Calculated properties

Calculations on monoclinic barium gold antimonide (BaAu$_{2}$Sb$_{2}$) (space group P2$_{1}$/m) with DFT-r2SCAN yield a ρ$_{calc}$ of 9.62 g cm⁻³, a ΔE vs. competing phases of -8 meV atom⁻¹, a crystal binding energy relative to isolated atoms of 3.47 eV atom⁻¹ and an electronic density of states at the Fermi level N(E$_{F}$) of 0.38 per eV per atom.
Calculations on pyrite-type PtAs$_{2}$ with DFT-r2SCAN yield a ρ$_{calc}$ of 10.56 g cm⁻³, a ΔE vs. competing phases of -327 meV atom⁻¹ and a crystal binding energy relative to isolated atoms of 4.39 eV atom⁻¹. In experiments on it, the density is 10.778 g/cm³ (pyrite, 298 K, X-ray diffraction).
Calculations on monoclinic gallium vanadium oxide (Ga$_{2}$V$_{4}$O$_{9}$) (space group C2/c) with r2SCAN+U yield a ρ$_{calc}$ of 5.38 g cm⁻³ and a ΔE vs. competing phases of 34 meV atom⁻¹.
Calculations on tetragonal Ge$_{3}$Si (space group P$\bar{4}$m2) with DFT-r2SCAN yield a ρ$_{calc}$ of 4.63 g cm⁻³, a ΔE vs. competing phases of 8 meV atom⁻¹ and a crystal binding energy relative to isolated atoms of 4.07 eV atom⁻¹.
Calculations on K2ZnGeS4 (space group I-4) with DFT-r2SCAN yield a ρ$_{calc}$ of 2.84 g cm⁻³, a ΔE vs. competing phases of 24 meV atom⁻¹ and a crystal binding energy relative to isolated atoms of 3.40 eV atom⁻¹.
With DFT-PBEsol, we obtain for hexagonal titanium chromium germanide (Ti$_{3}$Cr$_{2}$Ge$_{3}$) (space group P6$_{3}$/mcm) a ρ$_{calc}$ of 6.85 g cm⁻³, a ΔE vs. competing phases of 34 meV atom⁻¹ and an electronic density of states at the Fermi level N(E$_{F}$) of 0.61 per eV per atom.
Calculations on Ba11Sr4CaO16 (space group I4/mmm) with r2SCAN0 yield a ρ$_{calc}$ of 5.70 g cm⁻³ and a ΔE vs. competing phases of 52 meV atom⁻¹.
With r2SCAN+D4, we obtain for orthorhombic niobium selenide (NbSe$_{5}$) (space group Cmcm) a ρ$_{calc}$ of 5.36 g cm⁻³, a ΔE vs. competing phases of 66 meV atom⁻¹ and an electronic density of states at the Fermi level N(E$_{F}$) of 0.24 per eV per atom.